* monolayer NbOBr2 in the NbOI2 structure, in a form with no polar shift, on the polar form's lattice: PBEsol (remark: not checked against measurements) E_tot − E_tot(polar) 19.56 meV per 8-atom cell
* monolayer NbOCl2 in the NbOI2 structure, at +2% biaxial strain, in a form with the cell's two metals shifted opposite ways, on the polar form's lattice: PBEsol (remark: not checked against measurements) E_tot − E_tot(polar) 13.38 meV per 8-atom cell